Calculated properties

Ga on As's site near the interface of Al2O3 on In0.5Ga0.5As(110) (3.1 Å into the In0.5Ga0.5As from interface 1, the upper (110) face of In0.5Ga0.5As against Al2O3, at a site bonded to 2 Ga + 2 In) was studied in HSE (remark: one site in one model; one charge is only metastable; this method missed its lab check; includes rebonding), where its mass-weighted displacement ΔQ between the charge states (0/-2) equals 17.8 amu^½ Å.